Computed values

We ran r²SCAN with HSE06 band edges on H at an interstitial site in cubic Ca6SnO8 in Fm-3m and found that its E_ZPL (hole capture, initial charge -1) is 3.82 eV, its E_rel (h⁺ capture at q = -1) is 1.10 eV, its average vibrational quantum for hole capture by a center of charge -1 is 49 meV, its lower bound to the Huang-Rhys S factor for hole capture at a centre in charge state -1 is 22.7, its classical hole capture barrier (q = -1) is 1.66 eV and its luminescence band maximum for radiative capture of a hole by the defect with charge -1 is 2.71 eV.